DFT results

* Li$_{2}$HfO$_{3}$ (space group C2/m, no. 12): DFT-PBE net spin moment 0.0 μB/atom